{"formula": "tetragonal Y4ScSe4", "sg": "I4/m", "case": "Zr-for-Y substitution (Zr_Y), substituted fraction x = 1/16", "xc": "r²SCAN", "density of states within about 0.4 eV of the Fermi level [states/eV per atom]": 0.621}
{"formula": "RbInAs", "sg": "C2/m", "case": "Si substituting for In, 1 in 12", "xc": "PET-MAD-S 1.6 (machine-learned potential)", "substitution energy [eV]": 1.14}
{"formula": "orthorhombic Ni5Ga3", "sg": "Cmmm", "case": "Pb-for-Ga substitution (Pb_Ga) (next to 4 Ga and 8 Ni), substituted fraction x = 1/12", "xc": "r²SCAN", "density of states within about 0.4 eV of the Fermi level [states/eV per atom]": 0.483}
{"formula": "tetragonal CaSc4Ga5", "sg": "P4/mmm", "case": "(101) slab, t_film = 9.9 Å", "xc": "r²SCAN", "work function [eV]": 3.51}
{"formula": "tetragonal VMoPt14", "sg": "P4/mmm", "case": "neutral H at an interstitial site (H_i), 32-atom cell, μi = μi(pure element)", "xc": "PBEsol", "defect formation energy [eV]": 0.38}
{"formula": "trigonal Ta3MoZn8", "sg": "P3m1", "case": "Ga-for-Zn substitution (Ga_Zn) (site 1 of 4), substituted fraction x = 1/24", "xc": "PBEsol", "substitution energy [eV]": -0.37}
{"formula": "Pb3STe2", "sg": "C2/m", "xc": "MACE-MPA-0 (machine-learned potential)", "volume [Å³/atom]": 32.6}
{"formula": "monoclinic Mg2PdAu8", "sg": "C2/m", "case": "(110) slab, t_film = 7.8 Å", "xc": "PBEsol", "calculated band gap [eV]": 0.00}
{"formula": "tetragonal LaAu2GaSn", "sg": "P4/nmm", "case": "(100) slab, t_film = 6.8 Å", "xc": "MS1", "density of states within about 0.2 eV of the Fermi level [states/eV per atom]": 0.651}
{"formula": "monoclinic HfZr2TiN4", "sg": "C2/m", "case": "(010) slab, t_film = 6.3 Å", "xc": "r2SCAN+D3(BJ)", "remark": "doubtful: it includes the strain energy of another functional's geometry", "surface energy [J/m2]": 3.26}
{"formula": "monoclinic tritin tetroxide", "sg": "P2_1/c", "xc": "BEEF-vdW", "mean electron mass [m_e]": 0.57}
{"formula": "hexagonal Mg3Sc3Pd2Au", "sg": "P-62m", "case": "(10-10) slab, t_film = 18.7 Å", "xc": "r²SCAN", "density of states within about 0.2 eV of the Fermi level [states/eV per atom]": 0.794}